First-principles data

Compound  Space group  Case  Theory  Energy of substitution [eV]
ScHf5C6  C2/m  vanadium-for-Hf substitution (site 1 of 3), substitution level 1/20  PET-MAD-S 1.6 (machine-learned potential)  1.42
ordered ZnSe0.375Te0.625  P3m1  Sb-for-Te substitution (site 5 of 5), substitution level 1/15  PET-OMat-S (machine-learned potential)  1.40